We ran r2SCAN meta-GGA on Ta at the Σ13 symmetric tilt grain boundary of fcc Cu with boundary plane (320) and tilt axis [001] (one solute atom per 0.69 nm²) (remark: not checked against measurements) and found that its FS segregation energy with the solute staying at the site exposed by cleavage, substitutional site in bulk Cu as zero (negative = bound) is 0.77 eV.